Computed values

We ran rev-vdW-DF2 on the Rh(CH₃)(PF₃)₂ adsorbate on the Al/Rh-terminated RhAl(110) facet and found that its shortest bond from adsorbate Rh to surface Al is 2.49 Å, its shortest bond from adsorbate Rh to surface Rh is 2.82 Å, its Rh-C bond length within the adsorbate is 2.20 Å, its longest Rh-P bond length within the adsorbate is 2.20 Å and its longest F-P bond length within the adsorbate is 1.59 Å.